First-principles data

(10-11)-oriented IrPt surface (R-3m, no. 166), 7.1 Å film | r²SCAN | N(E) within ~0.2 eV of EF: 1.382 states/eV per atom
(11-20)-oriented Co5Cu2 surface (R-3m, no. 166), 4.9 Å film | r²SCAN+rVV10 | N(E) within ~0.2 eV of EF: 0.652 states/eV per atom | spin polarization near EF: -50.87 % | maximum site-projected spin moment: 2.102 μB